orthorhombic Hf11Au6N6 [Pmmn, No. 59]
functional: r2SCAN
incompressibility: 194 GPa

rhombohedral ScTi2N2 [R-3m, No. 166]
functional: r2SCAN
incompressibility: 191 GPa

monoclinic Cs2NdScS4 [P2/c, No. 13]
functional: r2SCAN+rVV10
incompressibility: 48 GPa

rhombohedral Zr32O9N27 [R-3m, No. 166]
functional: r2SCAN
incompressibility: 134 GPa